{"compound": "(11-20) BaPd2Ga surface", "space_group": "P63/mmc", "system": "8.8 Å slab", "method": "HSEsol", "electronic DOS in a window of about ±0.2 eV centered on the Fermi energy [states/eV per atom]": 0.449}
{"compound": "(110) MgRhSb surface", "space_group": "F-43m", "system": "13.1 Å slab", "method": "DFT-LDA", "electronic DOS in a window of about ±0.2 eV centered on the Fermi energy [states/eV per atom]": 0.603}
{"compound": "Ba2SrZn", "system": "(110) film, about 8 Å thick, with Ca for the outermost Ba", "method": "r²SCAN", "electronic DOS in a window of about ±0.2 eV centered on the Fermi energy [states/eV per atom]": 1.235}
{"compound": "Hf2Rh2Au", "space_group": "P4/mbm", "system": "(100) surface, 11.0 Å film", "method": "GGA-PBEsol", "remark": "doubtful", "electronic DOS in a window of about ±0.2 eV centered on the Fermi energy [states/eV per atom]": 0.538}
{"compound": "HfZr2MoC4", "space_group": "C2/m", "method": "HSE12", "electronic DOS in a window of about ±0.2 eV centered on the Fermi energy [states/eV per atom]": 0.261}
{"compound": "V3CrMn", "space_group": "Cmcm", "method": "r²SCAN", "electronic DOS in a window of about ±0.2 eV centered on the Fermi energy [states/eV per atom]": 0.655}
{"compound": "HfGe", "space_group": "Fm-3m", "system": "(001) surface, 10.7 Å film", "method": "HSE", "electronic DOS in a window of about ±0.2 eV centered on the Fermi energy [states/eV per atom]": 0.185}
{"compound": "(110) TiTaWAl surface", "space_group": "F-43m", "system": "9.0 Å slab", "method": "rMS-RPBEl", "electronic DOS in a window of about ±0.2 eV centered on the Fermi energy [states/eV per atom]": 0.610}